Simulation summary

Br/Mo(110) at a coverage of 1.2 atoms/nm², recoil ejection of Br from the surface, kick along the outward normal to the Br atom, which has 3 Br-Mo bonds to the surface and is outermost, 0.84 nm² cell at 0 K, one trajectory after a recoil of 4.379 eV
functional: r2SCAN molecular dynamics
magnetic moment within the Br's atomic spheres (at 16.61 fs): 0.00 μB
magnetic moment within the Br's atomic spheres (at 35.69 fs): 0.00 μB
magnetic moment within the Br's atomic spheres (at 54.23 fs): 0.00 μB
magnetic moment within the Br's atomic spheres (at 80.84 fs): 0.00 μB
magnetic moment within the Br's atomic spheres (at 113.35 fs): 0.00 μB
magnetic moment within the Br's atomic spheres (at 149.35 fs): 0.00 μB

wurtzite GaN (space group P63mc), Be on Ga's site next to a vacancy of N, charge 0, atom: Be with 3 N at 1.70 Å, part of the defect
functional: PBEsol ΔSCF on r2SCAN geometries
remark: such values missed their lab check, which had only other elements
core-level Be 1s binding-energy shift (relative to Be on Ga's site at charge -1): 0.69 eV